DFT-r2SCAN run on RhSn2 (Cmce), -2% uniaxial strain along [100] finished: longest distance from Rh to its first shell of neighbours = 2.866 Å, mean transverse strain = 0.571 %
MACE-MPA-0 (machine-learned potential) run on Sr2Ag2NiO2Se2 (I4/mmm) finished: volume = 19.1 Å³/atom
DFT-PBEsol run on ScPt2Sn (Cmcm) finished: bulk modulus = 144 GPa
DFT-PBEsol run on MnRuSc4 (Pmmn) finished: net magnetic moment = 0.39 μB/atom